Calculated properties

a mean-field microkinetic model on RPBE//rev-vdW-DF2 (worse than guessing on published processes) run on thermal ALD of Ru on Ru(0001) from Ru(chd)(CO)3, then chd, doses: 10 Pa for 2 s then 100 Pa for 10 s, with 5 s purges, chd: 1,3-cyclohexadiene (remark: this model missed its lab check; the model has no sink for the precursor's carbon, so any that stays limits growth; unlimited, CVD-like growth from an endless supply of gas, with solid C favoured) finished: net growth per cycle of ruthenium at a deposition temperature of 200 °C = 53 atoms/nm², net growth per cycle of ruthenium at a deposition temperature of 300 °C = 1000 atoms/nm²